| compound | symmetry | functional | result |
|---|---|---|---|
| NaLaTeS | R$\bar{3}$m, No. 166 | r2SCAN+rVV10 | magnitude of C$_{Q}$(S) 1.20 MHz; highest ν$_{NQR}$(S) 0.600 MHz |
| Sm$_{3}$Mn$_{4}$Sn$_{4}$ | Immm, No. 71 | DFT-r2SCAN | maximum atomic-sphere spin moment excluding 4f moments 3.95 μB; energy of the lowest competing magnetic order relative to the lowest altermagnetic order -99 meV per magnetic atom |